Simulation summary

When Br<sub>8</sub>Co<sub>2</sub>CsSb in R-3 is calculated with r2SCAN+U+rVV10, the calculated minimum direct band gap is 2.52 eV and the calculated E<sub>g</sub> (with SOC) is 2.38 eV.

When C<sub>12</sub>H<sub>8</sub>ClNO<sub>5</sub>S in P-1 is calculated with r2SCAN+rVV10, the S NQCC (absolute value) is 12.7 MHz, the highest nuclear quadrupole resonance frequency of sulfur is 6.36 MHz, the EFG tensor eigenvalue V<sub>zz</sub> for Cl is 34.7 ×10²¹ V/m², the (V<sub>xx</sub> − V<sub>yy</sub>)/V<sub>zz</sub> at the Cl site is 0.13, the Cl NQCC (absolute value) is 68.5 MHz and the highest nuclear quadrupole resonance frequency of chlorine is 34.3 MHz.